Simulation summary

We ran BEEF-vdW on rhombohedral Mg2CoZn3 (R-3m) and found that its D(E) averaged from about 0.4 eV below to about 0.4 eV above E_F is 0.497 states/eV per atom.
We ran hybrid DFT (HSE06) on the (0001) surface of hcp Ca (P63/mmc) (19.2 Å film) (remark: doubtful: it includes the strain energy of another functional's geometry) and found that its surface energy σ is 0.47 J/m^2.
We ran r2SCAN+D3(BJ) on the (001) surface of Cu2InSn (Pmmn) (14.3 Å film) and found that its D(E) averaged from about 0.2 eV below to about 0.2 eV above E_F is 0.354 states/eV per atom.
We ran HISS on a monoclinic Ga2AlB2P5(010) slab (Cm) (5.3 Å film) and found that its theoretical bandgap is 0.96 eV.
We ran DFT-PBEsol on the (11-20) face of rhombohedral vanadium(II) oxide (VO) (R-3m) (9.2 Å film) (remark: doubtful) and found that its net magnetization is 0.09 Bohr magnetons per atom.
When a tetragonal LaYAgAl(110) slab (P4mm) (10.1 Å film) is calculated with rev-vdW-DF2, the D(E) averaged from about 0.2 eV below to about 0.2 eV above E_F is 0.939 states/eV per atom.
We ran DFT-PBEsol on a rhombohedral ZrTi2VN4(11-20) slab (R-3m) (7.5 Å film) and found that its surface energy σ is 2.70 J/m^2.
We ran SOGGA on orthorhombic neptunium diantimonide (NpSb2) (Cmce) (remark: doubtful: it includes the strain energy of another functional's geometry) and found that its formation energy is -0.08 eV per atom.